DFT (PBE) gives a sheet of WMoS4 (-0.75% uniaxial strain along a shortest lattice vector) a calculated band gap of 1.74 eV.
DFT (r2SCAN) predicts that O3-type NaCrS2 (space group R-3m) has a lowest optical phonon at the zone centre (negative if imaginary) of 149.2 cm⁻¹.
mBJ predicts that Al1 In4 N5 (space group C2/m) has a calculated smallest direct gap of 2.084 eV.
DFT-LDA predicts that Re2WTiTe8 (space group Pm) (at 1.5 GPa) has a density of states within about 0.4 eV of the Fermi level of 0.448 states/eV per atom.
DFT (PBEsol) predicts that CaF2-type NiSi2 (under uniaxial strain of -3% in the [110] direction, other dimensions fixed) has a density of states within about 0.2 eV of the Fermi level of 0.298 states/eV per atom, a mean Fermi velocity of 6.236 10⁵ m/s, an energy relative to the unstrained cell of 9.851 meV/atom and a uniaxial stress, positive in tension of -8.433 GPa.
DFT (r2SCAN) predicts that Hf3AlC2 MAX phase has a density of 10.65 g/cm³, a mean distance to the nearest neighbour of 2.380 Å, a lattice constant a of 3.281 Å, a lattice constant c of 19.61 Å and a mean distance from the Hf site to its first shell of neighbours of 2.289 Å. In the lab, it shows a density of 10.65 g/cm³ (theoretical density from lattice parameters) and a = 3.28, c = 19.66 Å.
DFT (PBEsol) gives Ge2 Sn1 Te3 (space group Immm) a volume of 27.4 Å³/atom.
PBE+D3(BJ) predicts that MgGePBi (space group R3m) (+0.8% uniaxial strain along [1-100]) has a calculated band gap of 0.00 eV.
DFT (PBEsol) predicts that Al2 Hf1 N4 W1 (space group P3m1) has a density of states within about 0.4 eV of the Fermi level of 0.246 states/eV per atom.
MACE-MPA-0 (machine-learned potential) gives Hf1 O1 (space group Fm-3m) (constrained to the HfC lattice) (remark: without LO-TO splitting) a highest zone-center phonon of 189 cm-1.
DFT (PBEsol) predicts that cubic ReO3 (at p = 15 GPa) has a lattice constant a of 3.703 Å, a density of 7.657 g/cm³, a mean distance to the nearest neighbour of 1.852 Å, a shortest distance from O to its first shell of neighbours of 1.852 Å, a longest distance from O to its first shell of neighbours of 1.852 Å and a change in volume of -5.044 %. As measured, ReO3 (ReO3 type, Pm-3m) at ambient pressure has a = 3.73 Å. As measured, ReO3 (cubic, Pm-3m) at ambient pressure has a density of 7.424 g/cm³ (293 K, X-ray density).
DFT-LDA predicts that Mn1 Se1 Te3 Zn3 (space group Amm2) has an electron effective mass of 1.07 m_e.